Calculated properties

r²SCAN run on MoAlSi [P3212, No. 153], no spin finished: formation energy = -0.41 eV/atom